Tl3Pu3HfS8 in R-3m by HSE06 => calculated smallest direct band-gap energy Eg,dir 2.05 eV
Y2CoNi in P21/m by r²SCAN => C44 35.2 GPa, C55 28.6 GPa, C66 27.3 GPa, C15 -13.1 GPa, C25 0.2 GPa, C35 8.9 GPa